DFT results

In-Ga-Zn oxide (amorphous, 1:2:1 metal atomic ratio), O atom (neighbours Zn at 1.94 Å (which has 4 O), Ga at 1.99 Å (4 O), In at 2.10 Å (4 O), Zn at 2.11 Å (5 O); 2.41 Å from the defect) at an O vacancy (charge +2; the missing O was bonded to 1 In, 1 Ga and 1 Zn; nearest metals Zn at 2.5 Å, In at 2.8 Å, Ga at 2.9 Å, Ga at 3.2 Å and Zn at 3.3 Å) by HSE06 on r²SCAN geometries (remark: such values missed their lab check; a learned potential made the glass; the sign means little, as η is near 1) -> nuclear quadrupole coupling constant C_Q of ¹⁷O -1.97 MHz, EFG asymmetry parameter η 0.97
In-Ga-Zn oxide (amorphous, 2:1:3 metal atomic ratio), O atom (bonded to 3 In and 1 Zn; 3.36 Å from the defect) at an O vacancy (charge 0; the missing O was bonded to 2 In and 2 Zn; nearest metals In at 1.3 Å, Zn at 2.1 Å, In at 2.4 Å, Zn at 3.1 Å and Zn at 3.1 Å) by LAK on r²SCAN geometries (remark: such values missed their lab check; a learned potential made the glass) -> nuclear quadrupole coupling constant C_Q of ¹⁷O 2.18 MHz
amorphous In-Ga-Zn oxide (In:Ga:Zn = 3:1:1), O atom (bonded to 2 In and 1 Ga; 2.36 Å from the defect) at interstitial H (charge +1; as a hydroxyl; nearest metals In at 2.6 Å, In at 2.6 Å, In at 2.6 Å, Ga at 2.7 Å and In at 2.8 Å) by HSE06 on r²SCAN geometries (remark: such values missed their lab check; a learned potential made the glass; includes a lasting rearrangement of the glass) -> nuclear quadrupole coupling constant C_Q of ¹⁷O 4.19 MHz
amorphous Ga-Zn oxide (Ga:Zn = 2:1), O atom (bonded to 2 Ga and 1 Zn at 1.79 to 1.97 Å), defect-free, quenched sample 7 by HSE06 on r²SCAN geometries (remark: such values missed their lab check; a learned potential made the glass; the sign means little, as η is near 1) -> nuclear quadrupole coupling constant C_Q of ¹⁷O 5.36 MHz
amorphous InGaO_x (In/Ga = 1/2), O atom (bonded to 3 Ga; 3.80 Å from the defect) at interstitial H (charge -1; as a hydroxyl; nearest metals Ga at 2.4 Å, Ga at 2.6 Å, In at 2.7 Å, Ga at 2.9 Å and In at 2.9 Å) by LAK on r²SCAN geometries (remark: such values missed their lab check; a learned potential made the glass; metals trap two of the electrons, and in HSE06 such forms are almost never as stable as charge +1; includes a lasting rearrangement of the glass) -> nuclear quadrupole coupling constant C_Q of ¹⁷O 4.30 MHz
amorphous InZnO_x (In/Zn = 1/1), O atom (bonded to 2 In and 2 Zn; 3.32 Å from the defect) at an O vacancy (charge +2; the missing O was bonded to 4 In; nearest metals In at 1.7 Å, In at 2.5 Å, In at 2.7 Å, In at 2.7 Å and Zn at 3.5 Å) by LAK on r²SCAN geometries (remark: such values missed their lab check; a learned potential made the glass; the structure isn't a minimum in HSE06) -> nuclear quadrupole coupling constant C_Q of ¹⁷O -3.75 MHz
In-Ga-Zn oxide (amorphous, 5:1:3 metal atomic ratio), O atom (bonded to 2 In and 2 Zn; 2.91 Å from the defect) at an O vacancy holding two H (charge +2; as one H on metal and a hydroxyl; the missing O was bonded to 2 In, 1 Ga and 1 Zn; nearest metals In at 2.2 Å, Zn at 2.2 Å, In at 2.3 Å, Ga at 2.3 Å and In at 3.4 Å) by HSE06 on r²SCAN geometries (remark: such values missed their lab check; a learned potential made the glass) -> nuclear quadrupole coupling constant C_Q of ¹⁷O -2.42 MHz
amorphous In-Ga-Zn oxide (In:Ga:Zn = 4:1:1), O atom (bonded to 2 In and 1 Ga; 2.73 Å from the defect) at interstitial H (charge +1; as a hydroxyl; nearest metals Zn at 2.5 Å, In at 2.6 Å, In at 2.6 Å, In at 3.3 Å and Zn at 3.4 Å) by r2SCAN meta-GGA (remark: such values missed their lab check; a learned potential made the glass) -> nuclear quadrupole coupling constant C_Q of ¹⁷O 5.33 MHz, EFG asymmetry parameter η 0.27